DFT results

## Lu5O24Y11 (#1)
r2SCAN results
C45: 9.6 GPa
C46: 0.5 GPa
C56: 0.5 GPa

## Sr9Sb3N2 (P-3m1)
r2SCAN+rVV10 results
cell volume per atom: 30.3 Å³ per atom

## CaI3K (#63)
r2SCAN+rVV10 results
electron DOS mass m_de: 0.80 mₑ
N_C (300 K): 1.8e+19 cm^-3
energy separation to the next conduction band: 0.11 eV
effective hole mass: 1.7 mₑ
hole density-of-states effective mass: 1.7 mₑ
effective DOS N_v (T = 300 K): 5.4e+19 cm^-3

## NaAl2WO6 (C2/c)
r2SCAN+U results
shortest Al–O bond length: 1.75 Å
shortest W–O bond length: 1.86 Å
shortest Na–O bond length: 2.28 Å

## SrZn2 (#194)
r2SCAN results
wavelength of the dip in R(λ): 700 nm
reflectance at the local minimum of the reflection spectrum: 61 %

## CoMnTa4 (#97)
r2SCAN results
real part ε_1 of the complex permittivity for 633 nm light: -3.0
imaginary part of the dielectric function at 633 nm: 28

## CaPt2Zn3 (P6/mmm)
r2SCAN results
calcium 3d density of states at the Fermi energy per eV per calcium atom: 0.24
platinum 5d density of states at the Fermi energy per eV per platinum atom: 0.20
zinc 3d density of states at the Fermi energy per eV per zinc atom: 0.011

## Fe2GeTi (#123)
r2SCAN results
ε_2 at 0.5 eV excluding the intraband (Drude) term: 34
ε_2 at 0.75 eV excluding the intraband (Drude) term: 49
ε_2 at 1 eV excluding the intraband (Drude) term: 42
ε_2 at 1.25 eV excluding the intraband (Drude) term: 32
ε_2 at 1.5 eV excluding the intraband (Drude) term: 27
ε_2 at 2 eV excluding the intraband (Drude) term: 21

## CuFr2O2Rb2 (#12)
r2SCAN+rVV10 results
copper 3d density of states at the Fermi energy per eV per copper atom: 0.013
oxygen 2p density of states at the Fermi energy per eV per oxygen atom: 0.028

## CuGaSn (R-3m)
r2SCAN results
450 nm reflectance: 81 %
550 nm reflectance: 82 %
633 nm reflectance: 81 %
650 nm reflectance: 80 %

## Al2BaZn6 (#123)
r2SCAN results
shortest Zn–Al bond length: 2.61 Å
nearest-neighbour Zn–Zn distance: 2.69 Å
shortest Ba–Al bond length: 3.47 Å

## InLaTe2 (#38)
r2SCAN+rVV10 results
C44: 26.7 GPa
C55: 27.3 GPa
C66: 54.5 GPa